1. interstitial hydrogen in amorphous indium scandium oxide (In:Sc = 5:1), q = -1, H–In = 1.76 Å, H–Sc = 2.13 Å, nearest O at 2.47 Å from H: r2SCAN meta-GGA (remark: a learned potential made the glass; this method's wavenumbers just missed their lab check) harmonic ν<sub>max</sub> of H 1669 1/cm, Q<sub>B</sub>(H) -0.42 e
2. Ga-Zn-O in the amorphous phase (Ga:Zn at. ratio 1:1), O atom (bonded to 1 Ga and 2 Zn; 3.80 Å from the defect) at interstitial H (charge +1; as a hydroxyl; nearest metals Zn at 2.4 Å, Zn at 2.4 Å, Zn at 2.6 Å, Ga at 2.7 Å and Zn at 2.7 Å): r2SCAN meta-GGA (remark: not checked against measurements; a learned potential made the glass; includes a lasting rearrangement of the glass; without the cell's charged background, about 0.2 eV higher per unit of positive charge; with the core hole its sign may differ) initial-state O 1s core-level shift (CLS) from the mean O binding energy in the defect-free film -0.47 eV, O 1s binding energy shift without final-state effects, relative to the same atom in the absence of the defect -0.01 eV
3. an O vacancy with added H near the interface of orthorhombic HfO2(100) on amorphous SiO2, 0.7 Å into the orthorhombic HfO2 from interface 1: r2SCAN meta-GGA (remark: one site in one model; the passivant doesn't stay bonded at the defect; the defect moves or rebonds away from this site; its depth differs with its charge; the same calculation in HSE06 missed its lab check) position of the +3/+1 level above the valence-band top of orthorhombic HfO<sub>2</sub> 2.91 eV
4. reactant complex (RC) for the ligand-exchange reaction SiHCl(CH<sub>3</sub>)<sub>2</sub> + Al(CH<sub>3</sub>)<sub>3</sub> → SiH(CH<sub>3</sub>)<sub>3</sub> + Al(CH<sub>3</sub>)<sub>2</sub>Cl in the gas phase, S = 0: ωB97X-D3(BJ) aluminum–chlorine distance for the bond that the reaction forms 2.59 Å, MBO(Al–Cl) for the bond formed during the reaction 0.29
5. In-Ga-O in the amorphous phase (In:Ga at. ratio 1:5), O atom (neighbours Ga at 1.83 Å (which has 4 O), Ga at 1.89 Å (4 O), Ga at 2.14 Å (5 O); 1.45 Å from the defect) at an O vacancy (charge +2; the missing O was bonded to 1 In and 2 Ga; nearest metals Ga at 1.7 Å, Ga at 2.3 Å, In at 2.5 Å, Ga at 3.0 Å and Ga at 3.2 Å): LAK on r2SCAN geometries (remark: such values missed their lab check; a learned potential made the glass) ¹⁷O quadrupolar coupling constant C_Q 5.47 MHz, η<sub>Q</sub> 0.78
6. In-Zn-O in the amorphous phase (In:Zn at. ratio 1:2), O atom (bonded to 1 In and 3 Zn; 3.30 Å from the defect) at an O vacancy with one H 2.9 Å away (charge -1; as H on metal; the missing O was bonded to 1 In and 3 Zn; the metals nearest to the vacant site are Zn at 1.5 Å, Zn at 1.6 Å, Zn at 1.9 Å, In at 2.7 Å and In at 2.9 Å): LAK on r2SCAN geometries (remark: such values missed their lab check; a learned potential made the glass; metals trap two of the electrons, and in HSE06 such forms are almost never as stable as charge +1) ¹⁷O quadrupolar coupling constant C_Q -1.79 MHz
7. uncovered (110) face of copper, band of the Mo-Cl stretch of Cl bonded to Cu and Mo (one mode per cell) at the reacting site after the step MoO2Cl2 → MoO2Cl* + Cl*, in-plane cell area of 1.1 nm²: rev-vdW-DF2 (remark: such values missed their lab check in r2SCAN+rVV10; the product may have lower forms) ω<sub>harm</sub> 330 1/cm
8. MgZn3Se4 (space group P-43m), Ba on Mg's site, an ordered alloy: r2SCAN meta-GGA (remark: this charge state isn't settled) shortest Ba–Se bond length, q = +1 2.95 Å, Ba displacement from the ideal lattice site, charge state +1 0.45 Å, shortest Ba–Se bond length, q = 0 2.98 Å, Ba displacement from the ideal lattice site, charge state 0 0.10 Å
9. In-Ga-O in the amorphous phase (In:Ga at. ratio 2:1), O atom (of a hydroxyl; neighbours In at 2.10 Å (which has 6 O), In at 2.12 Å (6 O); H at 0.982 Å; 0.98 Å from the defect) at interstitial H (charge +1; as a hydroxyl; nearest metals In at 2.5 Å, In at 2.5 Å, In at 2.6 Å, In at 2.9 Å and Ga at 3.0 Å), convolved with a 1 eV broadening function, energies calibrated on the observed peak of ZnO: r2SCAN with half a core hole (remark: such values missed their lab check; a learned potential made the glass) leading-edge position of the O K-edge XAS at σ<sub>abs</sub> = 0.25 Mb 533.07 eV, O K-edge XAS centroid (528–548 eV) 540.10 eV, O K-edge XANES peak energy (peak 1 of 4) 534.5 eV, O K-edge photoabsorption peak location (no. 2 of 4) 539.3 eV, O K-edge photoabsorption peak location (no. 3 of 4) 541.7 eV, O K-edge XAS peak position (4th of 4 peaks) 546.2 eV
10. sixfold-coordinated site on ScF<sub>3</sub>(100), reaction Sc* + CO(g) → Sc(CO)* at a top Sc atom (originally bonded to 6 F), surface area of 1.62 nm² per cell: RPBE//r2SCAN+rVV10 (remark: not checked against measurements; a state may be metastable) ligand-uptake reaction energy 0.13 eV
11. the gas-phase ligand exchange AlH2(C2H5) + SiH4 → AlH3 + SiH3CH2CH3: ωB97X-D3(BJ) ΔS<sub>rxn</sub> at 298 K and 1 bar -3.9 J/(mol K), zero-point vibrational energy contribution to the heat of reaction 0.3 kJ mol⁻¹
12. C (space group Fd-3m), S on C's site, net spin 0 μB at charge +2 and 1 μB at charge +1: DD-r2SCAN mass-weighted atomic displacement between the relaxed +2 and +1 charge states 0.94 amu^½ Å, largest atom displacement on changing charge state, +2/+1 0.15 Å
13. Mo(110) surface with a 1/2 ML (2×1) oxygen overlayer in threefold sites, N atom (in C3H8N; bonded to 2 C, and to 2 Mo of the surface) of reacted Hf(NEtMe)4 (split into C9H24HfN3 (on Mo and O) and C3H8N (on Mo)), adsorption density 0.55 nm⁻²: RPBE ΔSCF on r2SCAN+rVV10 geometries (remark: its lab check passed, but had no case like this; other products may be lower) E<sub>B</sub>(N 1s) (E<sub>F</sub> = 0, calibrated to one experimental line) 398.16 eV
14. TiSi<sub>2</sub> (space group Cmcm, #63), vacancy-assisted Ga migration, on the Si site, paired with a V_Si, axes a < c < b: RPBE on r2SCAN geometries (remark: not checked against measurements) binding energy of the solute–vacancy pair (positive values mean binding) -0.06 eV
15. amorphous indium tin zinc oxide (In:Sn:Zn = 4:1:1 in atomic ratio) with interstitial hydrogen, N = 150 atoms, sample 4, E<sub>F</sub> − E<sub>CBM</sub> = 0, with respect to ½H<sub>2</sub>: r2SCAN meta-GGA (remark: a learned potential made the glass; the activation energy is too high, to judge by measurements on In-Ga-Zn oxides) ΔE<sub>f</sub>(min) + ΔE<sub>m</sub>(long-range) for charge state +1 -0.34 eV
16. β-Si<sub>3</sub>N<sub>4</sub> (space group P6<sub>3</sub>/m, #176), Sr replacing Si, q = -2, Sr relaxed into a vacancy–Sr_i-like complex, phonon–electron scattering omitted, n<sub>def</sub> = 1 × 10^20 cm^-3, directional avg.: PBEsol (partly with r2SCAN force constants) + T-matrix and Boltzmann transport (remark: the same calculation in r2SCAN missed its lab check on dopants that give free carriers; this method makes the pure crystal's conductivity far too high) LTC at 300 K with the defect modelled solely by its mass difference ΔM 89.5 W m-1 K-1